Within DFT (PBEsol), Bi2OSe2 [Cmc21] is found to have a calculated band gap of 0.99 eV.
ordered BeCdSe0.5Te1.5 [Amm2] was studied in HSE06 hybrid DFT, where its calculated band gap equals 1.85 eV.
Within HSE06 hybrid DFT, ordered Ba2Zn0.5Cd0.5 [Cmmm] is found to have a calculated band gap of 0.00 eV.
Within r2SCAN meta-GGA, LiTaO3 [Pm-3m] is found to have a calculated band gap of 2.86 eV. When LiTaO3 (R3c) is measured, the band gap is 4.7 eV.
ordered CsK0.5Rb0.5AuP [Pm] (at 4 GPa) was studied in evGW@r²SCAN, where its calculated band gap equals 1.58 eV.
Within DFT (PBEsol), Cu4LiI5 [R-3m] is found to have a calculated band gap of 0.00 eV.
Mo3Rh2Pt [P3m1] was studied in HSE06 hybrid DFT, where its calculated band gap equals 0.00 eV.
MoSnPtS6 [Cm] was studied in rVV10, where its calculated band gap equals 0.00 eV.
Within HSE06 hybrid DFT, GeSH2 [Cm] is found to have a calculated band gap of 3.08 eV.
Na2MgBrClI2 [Immm] was studied in RS-DDH, where its calculated band gap equals 5.30 eV.
ordered Ta0.75Nb0.25As0.25P0.75 [Cm] was studied in r2SCAN meta-GGA, where its calculated band gap equals 0.00 eV.
Within HSE06 hybrid DFT, nickel zinc silicide (Ni3Zn3Si) [R-3m] is found to have a calculated band gap of 0.00 eV.